First-principles data

* gamma′-Ni3Al (Pm-3m), +1% uniaxial strain along [001]: LDA+SOC calculated band gap 0.0 eV [expt.: unstrained Ni3Al (Cu3Au type, Pm-3m): band gap 0 eV (a metal, no gap)]
* Ag2Sc2S3Se (C2): PET-MAD-S 1.6 (machine-learned potential) lowest optical phonon at the zone centre (negative if imaginary) 16.09 cm⁻¹
* Mg3Be2CdTe6 (No. 8): DFT (PBEsol) mean electron effective mass 0.17 electron masses
* 1T-niobium diselenide: HSE06+D3(BJ) (remark: without LO-TO splitting) highest zone-center phonon frequency 336 cm⁻¹